Q: What does HSE06+D3(BJ) give for Al1 La1 S6 Sb2 in R3m, No. 160?
A: The V/N is 23 A^3/atom.

Task: estimate the HSE12 result for Ag2 Ge1 Hg1 S4 in I-42m, No. 121.
Answer: V/N 23 A^3/atom